DFT results

Within r2SCAN with independent particles and G0W0's gap, at long wavelengths, tetragonal Sr2GeP4 (I-42d, no. 122) (gap: G0W0, wavelength: 808, thickness: 500) is found to have a long-wave refractive index by independent particles of 2.91 and a long-wave birefringence by independent particles of 0.138.

triclinic K5As2O4(N3)3 (P1, no. 1) (gap: HSE06, wavelength: 589, thickness: 500) was studied in r2SCAN+rVV10 with independent particles and HSE06's gap, at long wavelengths, where its long-wave refractive index by independent particles equals 1.74 and its long-wave birefringence by independent particles equals 0.496.

tetragonal Cs2KAuF6 (P4/mmm, no. 123) (gap: HSE06, wavelength: 589, thickness: 500) was studied in r2SCAN+rVV10 with independent particles and HSE06's gap, at long wavelengths, where its long-wave refractive index by independent particles equals 1.56 and its long-wave birefringence by independent particles equals 0.090.

Within r2SCAN+U with independent particles and HSE06's gap, at long wavelengths, orthorhombic Li5Fe3O8 (F222, no. 22) (gap: HSE06, wavelength: 589, thickness: 500) is found to have a long-wave refractive index by independent particles of 2.42 and a long-wave birefringence by independent particles of 0.048.

Y2ScH3Te3 (P-62m) (gap: G0W0, wavelength: 480, thickness: 500) was studied in r2SCAN+rVV10 with independent particles and G0W0's gap, at long wavelengths, where its long-wave refractive index by independent particles equals 3.08 and its long-wave birefringence by independent particles equals 0.172.

KLaO2 (R-3m) (gap: HSE06, wavelength: 589, thickness: 500) was studied in r2SCAN with independent particles and HSE06's gap, at long wavelengths, where its long-wave refractive index by independent particles equals 1.84 and its long-wave birefringence by independent particles equals 0.092.

Within r2SCAN with independent particles and HSE06's gap, at long wavelengths, LiAgF4 (C2/m) (gap: HSE06, wavelength: 589, thickness: 500) is found to have a long-wave refractive index by independent particles of 1.76 and a long-wave birefringence by independent particles of 0.480.

Within r2SCAN+rVV10 with independent particles and HSE06's gap, at long wavelengths, hexagonal LiPbF3 (P63, no. 173) (gap: HSE06, wavelength: 589, thickness: 500) is found to have a long-wave refractive index by independent particles of 1.77 and a long-wave birefringence by independent particles of 0.017.